First-principles data

1. amorphous InGaZnO4 of low density (5.24 g/cm³), O atom (bonded to 1 In, 1 Ga and 1 Zn; 3.55 Å from the defect) at an O vacancy (charge 0; the missing O was bonded to 2 Ga and 1 Zn; nearest metals Ga at 1.5 Å, Ga at 1.6 Å, Zn at 1.9 Å, Zn at 3.1 Å and Ga at 3.7 Å): HSE06 on r2SCAN geometries (remark: such values missed their lab check; a learned potential made the glass) quadrupole coupling C_Q of ¹⁷O 4.99 MHz